DFT results

Formula; Space group; Case; experiment; Theory; Remark; Result
Cd1 Mn1 Se2; Cm; S_Se center (next to 3 Cd and 1 Mn), 1 in every 16 substituted; -; HSE06; -; "calculated widest gap near the Fermi level 2.064 eV; calculated gap between filled and empty levels 2.064 eV; net spin moment of the cell 0.000 μB; largest spin moment on one atom 4.399 μB"
Co1 Nb1 Sn1; I-4m2; Pt_Co center, 1-in-8 doping, with -1.5% equibiaxial strain parallel to (001); -; PBEsol; -; "lattice constant a 4.103 Å; lattice constant c 6.035 Å; mean distance from the doped site to its 8 nearest neighbours 2.639 Å; change in volume per atom 1.438 %"
Al3 As1 N2; Imm2; (100) face, t_film = 8.2 Å; -; PBE; -; "mean distance to the nearest neighbour 1.969 Å; distance between the film's outermost nuclei 8.029 Å; shortest distance between two atoms 1.815 Å"
Pt2 Se3 Te1; P3m1; 2D form, thickness 1 layer; -; PBE+D3(BJ); doubtful; ionization potential 4.59 eV
Zr2AlN MAX phase; -; (10-10) face, t_film = 14.1 Å; -; PBE; -; "mean distance to the nearest neighbour 2.409 Å; distance between the film's outermost nuclei 12.64 Å; shortest distance between two atoms 2.199 Å"
orthorhombic MgSiN2; Pna21; (100) surface, 13.3 Å film; -; HSE06@PBE; -; ionization potential 5.71 eV
rhombohedral In2O3; -; (0001) face, t_film = 7.3 Å; In2O3 (Ia-3): electron affinity 4.45 eV; revPBE; -; electron affinity 4.82 eV
Hf2ZrCN2; I4/mmm; (001) surface, 20.8 Å film; -; PBE; -; "mean distance to the nearest neighbour 2.261 Å; distance between the film's outermost nuclei 18.57 Å; shortest distance between two atoms 2.166 Å"
In; Im-3m; (001) surface, 13.3 Å film; -; r²SCAN; -; density of states within about 0.2 eV of the Fermi level 0.602 states/eV per atom
As1 In4 Sb3; P-43m; -; -; PBEsol; -; bulk modulus 45 GPa
C1 Nb1 Ta1; P3m1; -; -; PBEsol; -; "density of states within about 0.2 eV of the Fermi level 0.300 states/eV per atom; mean Fermi velocity 3.440 10⁵ m/s"
As2 Ga1 In1; P3m1; Ge_As center (next to 3 Ga and 1 In), 1 in every 18 substituted; -; PBE; -; "lattice constant a 4.210 Å; lattice constant c 6.966 Å; mean distance from the doped site to its 4 nearest neighbours 2.540 Å; change in volume per atom 0.016 %"